Computed values

c-BN, B-site Si paired with the N vacancy, charge +1, spin 1/2, about Cs symmetry, nucleus: B with 4 N at 1.55 to 1.56 Å, 2.47 Å from the atom with the most spin, mean of 2 alike | r²SCAN on HSE06 geometries (remark: in a test radical the isotropic part was over 25% off the all-electron value) | isotropic ¹¹B hyperfine coupling a 12.9 MHz | axial ¹¹B hyperfine coupling b (A∥ = a + 2b) 1.86 MHz